Crystal & Space group & Functional & Result & measured \\
\hline
Mn$_{2}$O$_{3}$ & No. 148 & r²SCAN+U+rVV10 & crystal density 5.16 g/cm3; E$_{hull}$ (compound itself excluded from the hull) 18 meV/atom & Mn2O3 (phase not stated): density 4.9 g/cm³ \\
Cs$_{3}$PdCl & No. 161 & r²SCAN+rVV10 & crystal density 3.68 g/cm3; E$_{hull}$ (compound itself excluded from the hull) 120 meV/atom; energy of cohesion 2.44 eV per atom & - \\
Zr5As3 & P63/mcm & DFT-r2SCAN & crystal density 7.25 g/cm3; E$_{hull}$ (compound itself excluded from the hull) 82 meV/atom; energy of cohesion 5.70 eV per atom; density of states at the Fermi level 0.84 per eV per atom & - \\
Ti$_{2}$WCrOs$_{4}$ & No. 139 & DFT-r2SCAN & crystal density 15.59 g/cm3; E$_{hull}$ (compound itself excluded from the hull) 100 meV/atom; energy of cohesion 6.98 eV per atom; density of states at the Fermi level 0.42 per eV per atom & - \\
Co$_{3}$Be$_{2}$P & No. 19 & DFT-r2SCAN & crystal density 6.64 g/cm3; E$_{hull}$ (compound itself excluded from the hull) 111 meV/atom; energy of cohesion 4.48 eV per atom; density of states at the Fermi level 0.32 per eV per atom & - \\
Cs$_{2}$Se & No. 225 & r²SCAN+rVV10 & crystal density 3.94 g/cm3; energy of cohesion 2.72 eV per atom & Cs2Se (phase not stated): density 4.39 g/cm³ (pycnometric), cohesive energy 2.85 eV per atom (heats of formation) \\
LaBi$_{2}$O$_{4}$Cl & No. 123 & r²SCAN+rVV10 & crystal density 7.76 g/cm3; E$_{hull}$ (compound itself excluded from the hull) -57 meV/atom; energy of cohesion 5.00 eV per atom & - \\
PbFCl-type SrIF & - & rev-vdW-DF2 & crystal density 4.87 g/cm3; E$_{hull}$ (compound itself excluded from the hull) -52 meV/atom & - \\